DFT results

rev-vdW-DF2//r2SCAN+rVV10 run on ScF3(100) at its fivefold site, reaction Sc* + 3 F* + 3 CH4(g) → Sc vacancy + Sc(CH3)3(g) + 3 HF(g) at a top Sc atom (originally bonded to 5 F), 1.62 nm² cell (remark: r2SCAN+rVV10 missed its lab check on which materials etch; the vacancy's form may be peculiar to r2SCAN+rVV10) finished: overall ΔE per removed atom = 13.05 eV
HSE06-D3(BJ)//r2SCAN+rVV10 run on ZnF₂(110) slab, reaction Zn* + 2 F* + 2 HBr(g) → Zn vacancy + ZnBr2(g) + 2 HF(g) at a top Zn atom (originally bonded to 5 F), A = 1.65 nm² per surface cell (remark: r2SCAN+rVV10 missed its lab check on which materials etch) finished: overall ΔE per removed atom = 1.76 eV
RPBE//r2SCAN+rVV10 run on fluorinated bixbyite In2O3(111), with 3.4 F per nm², reaction In* + 3 F* + 3 SiBr4(g) → In vacancy + InBr3(g) + 3 SiFBr3(g) at a top In atom (originally bonded to 3 O and 3 F), 1.78 nm² cell (remark: r2SCAN+rVV10 missed its lab check on which materials etch) finished: overall ΔE per removed atom = 0.19 eV
ωB97M-V//r2SCAN+rVV10 run on CoCl2(10-14), reaction Co* + 2 Cl* + 2 PEt3(g) → Co vacancy + CoCl2(PEt3)2(g) at a top Co atom (originally bonded to 5 Cl), 1.49 nm² cell (remark: not checked against measurements; another spin state is close in energy) finished: overall ΔE per removed atom = 0.27 eV